Computed values

Formula  Space group  System  Theory  Remark  Result
GaN  -  Fe-vacancy pair (Fe_Ga–V_Ga), net spin 2 μB at charge 0 and 3 μB at charge -1  HSE06  the spin is unsure; may be a broken-symmetry spin state; the carrier changes its orbital on the way; such barriers missed their lab check, and real ones can be far lower  Marcus barrier height for electron trapping at the defect with charge 0 0.90 eV; Marcus barrier for valence-band hole capture by the -1 charge state 0.49 eV
ordered Hf0.5Zr0.5O2  Pc  Ag on the Hf site, net spin 0 μB at charge -1 and 1 μB at charge -2  r2SCAN  such barriers missed their lab check, and real ones can be far lower  Marcus barrier height for electron trapping at the defect with charge -1 1.46 eV